First-principles data

Formula, Case, Theory, Shortest bond length O-Hf [Å], Longest bond length O-Hf [Å], Bond length O-C (to the adsorbate) [Å]
clean monoclinic HfO2(-111) surface, "surface O atom (bonded to 2 Hf, and to C of the adsorbate; level with the adsorbate-free surface's top heavy atom) beside intact adsorbed CO2, coverage 0.76 per nm²", r²SCAN+rVV10, 2.13, 2.29, 1.34